Calculated properties

We ran ωB97M-V/C-PCM//B3LYP-D4 on the wet-etch reaction in which liquid water breaks the Si-Si bond of silicon modeled as a SiH2(SiH3)-SiH3 cluster (direct mechanism in pure water, no adduct, 3 extra explicit H2O) (remark: this method missed its lab check) and found that its Gibbs energy of the reactant complex relative to the separated reactants (25 °C) is 26.1 kJ/mol, its Gibbs energy of the transition state relative to the separated reactants (Si-O forms, Si-Si breaks and 4 H transfers, 25 °C) is 142.5 kJ/mol and its Gibbs energy of the product complex relative to the separated reactants (25 °C) is -43.4 kJ/mol.

When the band of the O-H stretch of hydrogen-bonded OH bonded to Si (the higher in wavenumber of 2 such; one mode per cell) at the reacting site before the step O-H* + O-SiH3* → (O)2SiH2* + H2 (earlier: SiH3(NiPr2) binds at O-H and loses NiPr2 as HNiPr2) on a-SiO2 with 4.1 surface OH sites per nm² (cell area 1.5 nm²) is calculated with r2SCAN+rVV10 (remark: such values missed their lab check in r2SCAN+rVV10; one small patch, and a learned potential made the glass), the harmonic wavenumber is 3684 cm-1 and the harmonic wavenumber with D in place of H is 2682 cm-1.

We ran r2SCAN meta-GGA on B2 ruthenium monoaluminide (Pm-3m) (remark: not checked against measurements) and found that its squared Drude plasma energy is 64.3 eV².

When a gain peak (mostly the antisymmetric deformation of CH3 bonded to Si) in the infrared difference spectrum (after less before, reacting groups only, field normal to the surface, 20 cm-1 line width) of the step SiMe3(NMe2) → SiMe3* + NMe2* on (-111)-oriented monoclinic HfO2 with a bare surface (cell area 1.3 nm²) is calculated with r2SCAN+rVV10 (remark: not checked against measurements; the product may have lower forms), the infrared intensity gained (per cell, as that of one line of the same height) is 5.3 km/mol.

We ran DFT (PBEsol) on the anatase polymorph of TiO2 doped substitutionally with 1 Mg (for Ti) and interstitially with 2 H per 8 formula units (stress-free P1 structure, lowest-energy arrangement identified) (remark: not checked against measurements) and found that its lowest zone-center optical phonon (26-atom cell, no LO-TO splitting) is 80 cm-1 and its highest zone-center optical phonon (26-atom cell, no LO-TO splitting) is 2985 cm-1.

When N2(a) → 2 N(a) over Rh(111) is calculated with harmonic transition-state theory on rev-vdW-DF2 (remark: this method missed its lab check on barriers), the log10 of the forward rate constant in s⁻¹ (200 °C) is -10.5, the log10 of the forward rate constant in s⁻¹ (300 °C) is -6.6, the log10 of the forward rate constant in s⁻¹ (400 °C) is -3.8, the log10 of the backward rate constant in s⁻¹ (300 °C, per site at unit coverages) is -8.3 and the log10 of the reaction probability per collision from the gas (300 °C) is -16.7.

When an O atom (neighbours Ga at 1.85 Å (which has 4 O), Zn at 1.97 Å (4 O), In at 2.11 Å (5 O), Zn at 2.46 Å (3 O); 3.19 Å from the defect) at an O vacancy (charge 0; the missing O was bonded to 2 In and 2 Zn; nearest metals Zn at 1.7 Å, Zn at 1.8 Å, In at 2.4 Å, In at 2.7 Å and Zn at 2.7 Å) in amorphous In-Ga-Zn oxide (In:Ga:Zn = 5:1:3) is calculated with LAK with a full core hole on r2SCAN geometries (remark: such values missed their lab check; a learned potential made the glass), the shift of the onset of the O K-edge absorption (relative to the same atom without the defect) is -0.40 eV and the shift of the centroid of the O K-edge absorption (relative to the same atom without the defect) is 0.01 eV.

We ran r2SCAN on r2SCAN+rVV10 geometries on a surface Si atom (bonded to 3 Co and 2 Si, and to Cl and Zr of the adsorbate; 0.1 Å below the adsorbate-free surface's top heavy atom; one of 2 alike) beside reacted ZrCl4 (split into Cl3Zr (on Co and Si) and Cl (on Co and Si)) on bare CoSi2(111), ending in a Si-Co-Si trilayer (coverage 0.91 per nm²) (remark: other products may be lower) and found that its Bader charge of Si (ground state) is 0.66 e and its Bader charge of Si (with the core hole, counting its charge) is -0.24 e.

When rutile-type TiO2 with 2 Si substituted for Ti per 8 formula units (single quasi-random configuration, monoclinic Cm, ideal rutile axes a ≤ b, monodomain at 0 K, cell clamped at its zero-stress dimensions) is calculated with DFT-LDA (remark: the same calculation in r2SCAN+rVV10 missed its lab check; a very soft mode makes the permittivity uncertain along one axis; the cell is polar, so this may be a frozen ferroelectric's response; its symmetry isn't settled; undoped rutile TiO2 comes out much too soft), the mean static permittivity is 266, the static permittivity along a is 372, the static permittivity along b is 372 and the static permittivity along c is 53.3.

We ran rev-vdW-DF2 on As in place of one Si atom in the top plane of the Si-terminated MnP-type RhSi(011) surface (axes b < a < c) and found that its height of As above the clean surface's top atoms is 0.44 Å, its displacement of As from the lattice site is 0.44 Å, its distance from As to the nearest Rh is 2.54 Å, its distance from As to the nearest Si is 2.68 Å, its Bader charge of As is 0.04 e and its largest displacement of a host atom is 0.09 Å.

When TiO2:Mg (rutile, 2 Mg_Ti + 2 V_O in 8 f.u.) (minimum-energy configuration among those examined, no residual stress, sp. gr. P1, rutile parent-cell axes (a ≤ b)) is calculated with PBEsol on r2SCAN+rVV10 geometries (remark: this method missed its lab check; the rutile cell is probably only metastable), the optical permittivity along a is 5.04, the optical permittivity along b is 5.17 and the optical permittivity along c is 5.27.

We ran scalar-relativistic CCSD(T) on the V–Rh pair (neutral atoms, isolated) (ΔE = E_pair − ΣE_atom, lowest electronic state identified) (remark: not checked against measurements) and found that its interaction energy (0.8 Å apart) is 299.8 eV, its interaction energy (0.9 Å apart) is 174.0 eV, its interaction energy (1 Å apart) is 103.1 eV, its interaction energy (1.1 Å apart) is 60.60 eV and its interaction energy (1.2 Å apart) is 34.41 eV.

When gas-phase bond cleavage in SOF3⁻ yielding SOF2 + F⁻ is calculated with ωB97M-V//ωB97X-D3(BJ) (remark: not checked against measurements), the dissociation energy at 0 K is 1.93 eV.

When gaseous InH2(OiPr) (name: dihydrido(isopropoxo)indium) is calculated with r2SCAN-D4//ωB97X-D3(BJ) (remark: not checked against measurements), the vertical ionization energy is 9.13 eV, the adiabatic ionization energy is 8.36 eV, the vertical electron affinity is 0.28 eV, the adiabatic electron affinity is 0.85 eV and the anion vertical detachment energy is 1.61 eV.

We ran r2SCAN + Boltzmann transport with a constant relaxation time on Lu3Os (Pnma) (r2SCAN structure, axes c < a < b) (remark: this method missed its lab check on Hall coefficients for a constant mean free path) and found that its ordinary weak-field Hall coefficient at 295 K (negative if electron-like) (field along a) is -3.93 ×10⁻¹⁰ m³/C, its ordinary weak-field Hall coefficient at 295 K (negative if electron-like) (field along b) is -9.98 ×10⁻¹⁰ m³/C, its ordinary weak-field Hall coefficient at 295 K (negative if electron-like) (field along c) is -5.41 ×10⁻¹⁰ m³/C and its ordinary weak-field Hall coefficient at 295 K (negative if electron-like) (averaged over directions) is -6.44 ×10⁻¹⁰ m³/C.

When F-covered Ge(100) at 3.1 F atoms/nm², starting from the clean p(2×2) buckled-dimer surface (1.28 nm² surface cell) is calculated with r2SCAN+rVV10 (remark: this method missed its lab check on level shifts), the highest occupied level of the slab (relative to vacuum) is -6.12 eV and the lowest unoccupied level of the slab (relative to vacuum) is -5.55 eV.